Calculated properties

Sr3PCl3 in Pm-3m was studied in HSE06, where its calculated E_gap equals 2.4 eV.